Simulation summary

Cd₂Zn₂S₃Se in P3m1, trigonal, N_{S} defect (site 2 of 3), substituted fraction x = 1/12; r2SCAN; energy of substitution 3.74 eV
(110) B1 lead selenide surface, film thickness 13.1 Å; PBE (remark: doubtful: it includes the strain energy of another functional's geometry); surface formation energy 0.30 J/m^2
TaB (tantalum monoboride) in Fm3̄m, cubic; PBE+SOC; density of states N(E) averaged over approximately EF ± 0.2 eV 0.196 states/eV per atom; mean Fermi speed 5.179 10⁵ m/s
PtAuSn2 in P-3m1; r2SCAN; density of states N(E) averaged over approximately EF ± 0.2 eV 0.410 states/eV per atom; mean Fermi speed 8.158 10⁵ m/s